Calculated properties

* Cs2NaInBr4 (#10): DFT-PBEsol transverse speed of sound in a polycrystal 1.279 km/s, elastic Debye temperature 127.0 K
* Cs2BaCl2Br2 (#139): DFT (LDA) electron effective mass 0.40 m_e
* Mg3Zn3Se4Te2 (#156): PET-OMat-S (machine-learned potential) lowest optical phonon at the zone centre (negative if imaginary) 23.40 cm⁻¹
* Sc2InGaN4 (Cmmm): DFT-PBEsol volume 11.1 Å³/atom
* KTaN2 (#122): DFT-r2SCAN (remark: doubtful) electron effective mass 0.61 m_e
* Cd3HgSe4 (R3m): DFT-PBEsol lowest optical phonon at the zone centre (negative if imaginary) 21.62 cm⁻¹
* VTe2 (vanadium ditelluride) (#187), biaxially strained by +2% in the (0001) plane, cell otherwise fixed: r2SCAN+rVV10 calculated band gap 0.00 eV
* BaCa2Zn2 (#65): PBEsol+SOC density of states within about 0.2 eV of the Fermi level 0.977 states/eV per atom
* HgCd4S2Se3 (R3m): DFT-PBEsol (remark: without LO-TO splitting) highest zone-center phonon 280 cm-1
* TiSi5C6 (#156): DFT-PBEsol electron effective mass 1.37 m_e
* LiVOsSn (#216): DFT-r2SCAN hole mass (harmonic mean over directions) 0.576 m_e
* Ga4PAs2Sb (#160): DFT-PBEsol bulk modulus 66 GPa